First-principles data

[PET-OMat-S (machine-learned potential)] tetragonal Nb4CN4 [I4/m]: volume per atom = 11.8 Å3/atom
[GFN1-xTB (tight binding)] triclinic GaAl2PAs2 [P1]: volume per atom = 22.0 Å3/atom
[PBE] PdAuSn8 [C222] (remark: doubtful: it includes the strain energy of another functional's geometry): ΔH_f = -0.09 eV/atom
[PBE+D3(BJ)] Ga2TeSe [P63mc], sheet, 3 layers (remark: doubtful): ionisation energy = 4.48 eV
[PBE] MoSeS [P-3m1], sheet, 1 layer (remark: doubtful): ionisation energy = 5.24 eV
[PET-OMat-S (machine-learned potential)] trigonal NbCs2F6 [P-3m1], neutral interstitial Cs, relative to the pure elements, supercell of 27 atoms: formation enthalpy = 1.32 eV
[r2SCAN] Lu4S5O [C2], As substituting for S (site 3 of 3), 20% As: unit cell dimension a = 11.48 Å, lattice parameter b = 6.527 Å, c-axis lattice parameter = 6.770 Å, average of the 4 shortest interatomic distances from the doping site = 2.865 Å, ΔV/V (per-atom volumes) = 2.649 %
[PBEsol] TaVWSi6 [I4mm]: ΔH_f = -0.49 eV/atom
[SevenNet-0 (machine-learned potential)] fluorite-type CoSi2 [Fm-3m], (111) surface, 12.4 Å film: surface energy σ = 0.86 J/m^2
[r2SCAN+D3(BJ)] orthorhombic Ga3AsN2 [Cmc2_1], neutral interstitial Ga, relative to the pure elements, supercell of 36 atoms: formation enthalpy = 5.78 eV
[PBE+D3(BJ)] hexagonal NbSe2 [P6_3/mmc], neutral H in an interstitial position, cell size N_atoms = 24: maximum host-atom displacement = 0.062 Å
[PBEsol] orthorhombic SiO2 [Ima2]: unit cell dimension a = 9.872 Å, lattice parameter b = 8.574 Å, c-axis lattice parameter = 5.119 Å
[PBEsol] rhombohedral Fe6LiSi2Ge2 [R3m]: volume per atom = 11.9 Å3/atom
[LDA] IrAuAg2 [Pmm2], neutral Ir vacancy, 32-atom cell, from the pure elements (remark: doubtful: it includes the strain energy of another functional's geometry): formation enthalpy = 0.76 eV
[r2SCAN] HfZrTi2O8 [Cmm2], Bi substituting for Hf, 1 in 4: net spin magnetic moment per cell = 1 μB, maximum atom-resolved spin moment = 0.116 μB
[rev-vdW-DF2] trigonal W3TaS6Te2 [P3m1], Sb incorporated on the Te sublattice (next to 3 W), dopant: Sb, 12.5% (remark: doubtful): electronic DOS in a window of about ±0.4 eV centered on the Fermi energy = 0.337 states/eV per atom
[PBEsol] monoclinic B2NP [Cm], neutral B vacancy (site 6 of 6), cell size N_atoms = 24: maximum host-atom displacement = 0.490 Å
[PBEsol] rhombohedral Nb2LiNaO6 [R3], neutral interstitial Li, cell size N_atoms = 40 (remark: doubtful): net spin magnetic moment per cell = 0.242 μB, maximum atom-resolved spin moment = 0.024 μB
[PBE] TaNbAl6 [C2/m], (010) surface, 9.6 Å film: E_vac − E_F = 4.36 eV
[revPBE] TiSiO4 [Cmmm], neutral Si vacancy, 24-atom cell: calculated largest energy gap near the Fermi level = 1.370 eV, calculated energy of the lowest unoccupied state relative to the highest occupied state = 0.000 eV
[PET-OMat-S (machine-learned potential)] monoclinic Sn2SiGe3 [Cm] (remark: without LO-TO splitting): highest phonon wavenumber at q = 0 (without LO–TO splitting) = 357 cm⁻¹
[B3LYP] rhombohedral ordered Mg0.8Cd0.2S [R3m], I incorporated on the S sublattice (site 1 of 5), dopant: I, 6.67%: calculated largest energy gap near the Fermi level = 2.635 eV, calculated energy of the lowest unoccupied state relative to the highest occupied state = 0.000 eV
[LDA] PdSeS [P21/c], (010) surface, 11.5 Å film: E_vac − E_F = 4.99 eV
[PBE] rhombohedral NiPtCoFe [R3m]: unit cell dimension a = 2.630 Å, c-axis lattice parameter = 25.32 Å, mass density = 12.10 g/cm3, average nearest-neighbor distance = 2.529 Å, mean interatomic distance between cobalt and its 12 nearest neighbouring atoms = 2.609 Å, mean interatomic distance between platinum and its 12 nearest neighbouring atoms = 2.665 Å
[r2SCAN] monoclinic CuAl2 [P2/m], (001) facet, 19.7-Å-thick slab: electronic DOS in a window of about ±0.2 eV centered on the Fermi energy = 0.314 states/eV per atom
[PBEsol] h-MgO, (11-20) facet, 8.7-Å-thick slab: average nearest-neighbor distance = 1.990 Å, slab thickness between the outermost nuclei = 6.991 Å, shortest interatomic distance d_min = 1.971 Å
[PBE] Al2In2PAs2Sb [Pmm2]: CBM effective mass = 0.05 m0
[PBEsol] sellaite (MgF2), (101) facet, 10.3-Å-thick slab (remark: doubtful: it includes the strain energy of another functional's geometry): surface energy σ = 0.78 J/m^2
[PBE] SnSiO4 [P-421m], (100) surface, 8.9 Å film: ionisation energy = 7.35 eV
[LDA] cubic CdCsCl3 [Pm-3m]: longitudinal acoustic velocity (polycrystalline average) = 3.956 km/s, transverse acoustic velocity v_T in polycrystalline form = 2.071 km/s, θ_D from the mean sound velocity = 230.9 K
[SevenNet-0 (machine-learned potential)] ScIn3N4 [P4/mmm], neutral In-on-Sc antisite, under -3% of biaxial strain in the (001) plane, 32-atom cell, from the pure elements: formation enthalpy = 4.61 eV
[r2SCAN] orthorhombic SnZn3 [Pmmn] (remark: doubtful: it relaxed to a cell whose proportions differ from the given one's by over 8%): ΔH_f = 0.13 eV/atom